First-principles data

| Formula | Case | Method | Remark | Segregation energy from a substitutional site in bulk CuAl2 (negative if bound) (most stable site) [eV] |
|---|---|---|---|---|
| Si_Cu substitutional defect at the (101) symmetric [010]-tilt grain boundary in θ-CuAl2 | 1 solute atom per 0.92 nm² | GGA-PBEsol | not checked against measurements; a lower structure of the clean boundary exists | 0.10 |